DFT results

[HSE06] h-BN in P6₃/mmc, No. 194, antisite nitrogen on the boron sublattice paired with antisite boron on the nitrogen sublattice: pairing energy ((B(N)-N(B)) (q = +1) from B(N) (q = 0) + N(B) (q = +1), isolated defects minus complex) = 5.34 eV, pairing energy ((B(N)-N(B)) (q = 0) from B(N) (q = 0) + N(B) (q = 0), isolated defects minus complex) = 6.88 eV, pairing energy ((B(N)-N(B)) (q = -2) from B(N) (q = -2) + N(B) (q = 0), isolated defects minus complex) = 8.75 eV
[r²SCAN] ZrNb₂C₂(001) surface in Immm, No. 71, terminated by C over Nb: work function = 3.75 eV
[r2SCAN with HSE06 band edges] CdSO4·H2O in P21/c, interstitial Li (remark: further charges may be stable): number of unpaired electrons in the +1 charge state = 0.00, number of unpaired electrons in the 0 charge state = 1
[r²SCAN] ilmenite-type CuVO₃(101̄1) surface in R3̄, No. 148, terminated by O over Cu, from the bulk band edges: electron affinity = 4.72 eV
[HSE06] S₄At₂O₁₅ in P1, No. 1: calculated band gap energy Eg of the free-standing monolayer = 3.80 eV
[r²SCAN] Rh₀.₇₅Mn₀.₂₅Sn₂ in I4/mcm, No. 140, chemically disordered alloy: mixing energy per atom (ΔE_mix) = 4.5 meV/atom, interaction parameter of mixing Ω_mix = 0.072 eV per shared site, crystal density = 9.07 g/cm³, departure of the cell volume from Vegard's law (positive if larger) = -0.1 %
[HSE06] Ba2Ge in Pnma, (100) surface, ending in Ba over Ba, from the bulk band edges: valence band maximum below the vacuum level = 1.88 eV
[r²SCAN] Ti₃ZnO(010) surface in Cmcm, No. 63, terminated by 2 Zn over 2 Ti: work function = 4.11 eV
[r²SCAN] Nb₁.₅Ni₁.₅P in I4̄, No. 82, chemically disordered alloy (remark: The cell didn't keep the structure that is given, since its atoms moved up to 1.6 Å from their sites, so its values are those of a distorted form): formation enthalpy = -0.51 eV atom⁻¹
[r²SCAN] Mg5Rh2 in P63/mmc, (10-11) surface, ending in half a plane of Mg over Mg and 2 Rh: Δz of surface Mg (positive away from the slab center) = 0.18 Å
[r2SCAN with HSE06 band edges] Ga₇BN₈ in Cm, No. 8, beryllium at the boron position: transition level ε(0/-1) measured from the VBM = 0.15 eV, transition level ε(0/-1) measured down from the CBM = 3.25 eV
[r2SCAN+rVV10 with HSE06 band edges] HgCdTe₂ in Pmn2₁, No. 31, antisite mercury on the cadmium sublattice, Δμ at the growth limit of lowest defect ΔHf: formation energy at the VBM for charge state +2 = 0.82 eV, formation energy at the VBM for charge state 0 = 0.01 eV